{"formula": "c-BP", "case": "substitutional Ba on the B site", "xc": "DD-RSH-CAM", "remark": "unreliable, as a larger cell changes the relaxation energy greatly; this method missed its lab check on levels", "relaxation energy (hole capture at charge -1) [eV]": 0.16, "mean phonon energy (hole capture at charge -1) [meV]": 52}
{"formula": "diffusion of the Si vacancy along the (112)[1-10] symmetric tilt grain boundary in C11b WSi2", "xc": "r2SCAN", "remark": "not checked against measurements", "migration barrier (along [1-10]) [eV]": 1.31, "migration barrier (along [11-1]) [eV]": 2.12, "migration barrier in the easiest direction minus the bulk's [eV]": 0.63, "migration barrier in the easiest direction minus the bulk's, plus the segregation energy [eV]": -0.64}
{"formula": "amorphous In-Ga-Zn oxide (In:Ga:Zn = 4:2:3)", "case": "hydroxyl's O at interstitial H (charge +1)", "xc": "LAK with a full core hole on r2SCAN geometries", "remark": "such values missed their lab check; a learned potential made the glass; some sites aren't minima in HSE06; some sites include a lasting rearrangement of the glass", "centroid of the O K-edge absorption (over 528 to 548 eV, with 1 eV broadening, calibrated to ZnO's measured peak, mean over 24 sites) [eV]": 539.34, "centroid of the O K-edge absorption (over 528 to 548 eV, with 1 eV broadening, calibrated to ZnO's measured peak, lowest of 24 sites) [eV]": 538.92, "centroid of the O K-edge absorption (over 528 to 548 eV, with 1 eV broadening, calibrated to ZnO's measured peak, highest of 24 sites) [eV]": 539.74, "scatter (1σ) of the centroid of the O K-edge absorption (over 24 sites) [eV]": 0.21, "centroid of the O K-edge absorption (over 528 to 548 eV, with 1 eV broadening, calibrated to ZnO's measured peak, mean over the 6 sites where it's bonded to 2 In and 1 Zn) [eV]": 539.46}
{"formula": "ordered Hf0.5Zr0.5O2", "sg": "Pc, No. 7", "case": "H interstitial defect adjacent to substitutional Ti on the Hf site, polar orthorhombic phase, Hf and Zr in alternate (001) planes, charge -3, spin 1, about C1 symmetry, nucleus: Ti with 7 O at 2.18 to 2.42 Å, part of the defect and with the most spin", "xc": "r2SCAN on HSE06 geometries", "remark": "not checked against measurements", "quadrupole coupling eQVzz/h of ⁴⁷Ti [MHz]": -23.8}
{"formula": "amorphous InGaZnO4 of low density (5.53 g/cm³)", "case": "H atom (neighbours Ga at 1.54 Å (which has 3 O); nearest O at 2.62 and 2.73 Å) at interstitial H (charge -1; as H on metal; nearest metals Ga at 1.5 Å, Ga at 2.7 Å, Ga at 2.8 Å, Ga at 3.2 Å and Zn at 3.3 Å)", "xc": "HSE06 on r2SCAN geometries", "remark": "such values missed their lab check, which had only other elements; a learned potential made the glass; usually not the lowest form at this charge; includes a lasting rearrangement of the glass", "quadrupole coupling C_Q of ²H [MHz]": 0.083, "field-gradient asymmetry η": 0.06}
{"formula": "a-HfO2 on a-In3GaZn2O8", "case": "Hf atom (bonded to 5 O at 1.96 to 2.07 Å; 2.3 Å from the defect's centre; 2.1 Å into the amorphous HfO2 from the interface) at an O vacancy with added 2 H (charge +4; at the interface) in a stack", "xc": "HSE06 ΔSCF", "remark": "atoms' shifts narrowly missed their lab check; one small model of the interface; includes a wider rearrangement of the stack; the passivant doesn't stay bonded at the defect; the frozen core made Hf's shifts 21% too large in test molecules", "core-level Hf 4f binding-energy shift (relative to the mean line inside the amorphous HfO2 without the defect) [eV]": 1.04}
{"formula": "the reaction Al(CH3CH(CH2)CH3)3Cl* + Cu* → Al(CH3CH(CH2)CH3)2Cl* + Cu(CH3CH(CH2)CH3)* on Al/Cu-terminated θ-CuAl2(101)", "xc": "harmonic transition-state theory on rev-vdW-DF2", "remark": "this method missed its lab check on barriers; only an estimate, as no saddle converged", "log10 of the forward rate constant in s⁻¹ (200 °C, per site at unit coverages)": 7.3, "log10 of the forward rate constant in s⁻¹ (300 °C, per site at unit coverages)": 8.3, "log10 of the forward rate constant in s⁻¹ (400 °C, per site at unit coverages)": 9.1}
{"formula": "Si(100)-(2×1) with two F atoms per dimer, one at each end", "case": "C atom (in C2H5O; bonded to 2 H, O and C) of reacted Si(OEt)4 (split into C6H15FO3Si (with F from the slab, with no bond to the surface) and C2H5O (on Si)), at a coverage of 0.85/nm²", "xc": "r2SCAN on r2SCAN+rVV10 geometries", "remark": "other products may be lower", "Bader charge of C (ground state) [e]": 0.48, "Bader charge of C (with the core hole, counting its charge) [e]": -0.59, "adsorbate's gain of Bader electrons with the core hole (which overstates the charge transfer)": 0.16}